Calculated properties

- CHCO(ads) → CHC(ads) + O(ads) on the Rh(100) surface: RPBE//rev-vdW-DF2 intrinsic activation energy of the surface step, from the adsorbed reactant 1.97 eV
- reaction Ir(Me-amd)(CO)2* → Ir(CH3NC(CH3)NCH2)(CO)2* + H* on Ir(111) precovered with 1.9 Me-amd per nm², 1.61 nm² cell, Me-amd: N,N'-dimethylacetamidinate: RPBE//rev-vdW-DF2 (remark: the reactant is unbound in this method, so this means little) intrinsic activation energy of the surface step, from the adsorbed reactant 0.62 eV
- the reaction HCOOH* → HCO* + OH* on Mo(321) precovered with 1.8 acac per nm², 1.67 nm² cell, acac: acetylacetonate: rev-vdW-DF2 (remark: this method missed its lab check on clean surfaces' barriers; the layer has a lower arrangement that the search missed) intrinsic activation energy of the surface step, from the adsorbed reactant 0.27 eV, ETS − E(separately adsorbed products) 2.09 eV
- elementary step CH2CHNH2* + * → CHCHNH2* + H* on NiAl(100) with Al termination: RPBE//rev-vdW-DF2 intrinsic activation energy of the surface step, from the adsorbed reactant 1.42 eV, transition-state energy relative to the gas-phase reactant -0.32 eV
- reaction Co(cyclo[C(CHCH3)CHCHCHCH])(EtCp)* → Co(EtCp)* + cyclo[C(CHCH3)CHCHCHCH]* on Si-terminated CoSi2(111) precovered with 16.1 Si per nm², 1.49 nm² cell: r2SCAN+rVV10//rev-vdW-DF2 (remark: the same calculation in rev-vdW-DF2 missed its lab check on clean surfaces' barriers; DFT didn't follow the whole path) intrinsic activation energy of the surface step, from the adsorbed reactant 1.57 eV, ETS − E(separately adsorbed products) 3.08 eV
- acac loss from adsorbed Ru(acac)2(CO)2, giving Ru(acac)(CO)2* and acac*, over Ru(0001) at a precoverage of 15.7 Zn atoms per nm², 1.59 nm² cell, acac: acetylacetonate: rev-vdW-DF2 (remark: this method missed its lab check on clean surfaces' barriers; DFT didn't follow the whole path) intrinsic activation energy of the surface step, from the adsorbed reactant 1.06 eV, transition-state energy relative to the gas-phase reactant 0.56 eV